Computed values

According to HSE06 on r2SCAN+rVV10 geometries, a substrate-free ultrathin HfO₂ film (polar orthorhombic Pmn21 parent phase, (110) orientation, 2 cation layers) (indices defined for lattice constants 3.4, 5.1, 3.8 Å, nothing adsorbed) (remark: not checked against measurements; the k-mesh can miss a band edge) has an average bulk-based EA of the two surfaces of 2.49 eV.
At the HSE06 on r2SCAN+rVV10 geometries level, a vacuum-separated ZrO₂ (110) slab containing 6 cation planes and constructed from the tetragonal structure (space group P42/nmc) (planes indexed in a 3.6 Å × 3.6 Å × 5.2 Å cell, no surface passivation, after in-plane cell relaxation, using pre-relaxation areas) (remark: not checked against measurements; the k-mesh can miss a band edge) shows an average bulk-based EA of the two surfaces of 3.24 eV.
According to one-shot HSE06 on r2SCAN+rVV10 orbitals and geometries, a freestanding (201)-oriented antipolar Pbca Hf₀.₅Zr₀.₅O₂ thin film with a thickness of 7 cation layers (orientation given in the axes of a 10.0 × 5.2 × 5.1 Å cell, Hf planes alternating with Zr planes, both faces clean) (remark: not checked against measurements; the k-mesh can miss a band edge) has an electron affinity (EA) from the bulk conduction band minimum, higher-vacuum-level face of 1.50 eV and an electron affinity measured from the bulk E_C to the lower of the two surface vacuum levels of 1.46 eV.
According to HSE06 on r2SCAN+rVV10 geometries, a freestanding anatase (I41/amd) TiO₂ (101) slab with 4 cation layers (both in-plane lattice parameters strained by -2%, bare faces) (remark: not checked against measurements; the k-mesh can miss a band edge) has an average bulk-based EA of the two surfaces of 4.70 eV.
At the HSE06 on r2SCAN+rVV10 geometries level, a freestanding (110) film of cubic-phase CeO₂ (fluorite, space group Fm-3m) with a thickness of 7 cation layers (adsorbate-free) (remark: not checked against measurements; the k-mesh can miss a band edge) shows an average bulk-based EA of the two surfaces of 2.62 eV.